We ran a mean-field microkinetic model on RPBE//rev-vdW-DF2 (worse than guessing on published processes) on plasma-free ALD of Ru on Ru(0001) with cyclopentadienyl(methyl)ruthenium dicarbonyl dosed first and NH3 second (doses: 10 Pa for 2 s then 100 Pa for 10 s, with 5 s purges) (remark: this model missed its lab check; the model has no sink for the precursor's carbon, so any that stays limits growth; no growth of Ru, with solid C favoured; that may be false, as this functional puts deposition too far uphill) and found that its net Ru GPC at 200 °C is 0.00 atoms/nm², its net Ru GPC at 300 °C is 0.00 atoms/nm² and its net Ru GPC at 400 °C is 0.0084 atoms/nm².